Calculated properties

Compound, Space group, Method, Remark, Magnetic moment [μ_B/atom]
B2C4OTh4, #12, r2SCAN, -, 0.00
ScMn4Al8, I4/mmm, r2SCAN, -, 0.00
AsNd5Se4, #71, r2SCAN, 4f moments left out, 0.00
ilmenite CdTiO3, R-3, r2SCANh, -, 0.00
Ag2CdSiSe2S2, C2, r2SCAN, -, 0.00
olivine-type LiO4ScSi, -, r2SCAN, -, 0.00
Co5Ga2Mn, #139, r2SCAN+rVV10, -, 1.30
Ag2HgSiTe4, #121, r2SCAN+rVV10, -, 0.00
Al2Ca3O12SiSn2, #142, HSE06, -, 0.00
TiO2, P-3m1, r2SCAN, -, 0.00
La2Ni2Rh, #71, r2SCAN, -, 0.00
ordered Cd0.8Zn0.2O, #82, r2SCAN, -, 0.00
BCsLi2S3, #62, r2SCAN+rVV10, -, 0.00
zircon-type tantalum borate, -, HSE06, -, 0.00
CaFe2O4-type CaO4V2, -, r2SCAN, -, 0.00
CaO6V4, #11, r2SCAN+U, -, 0.00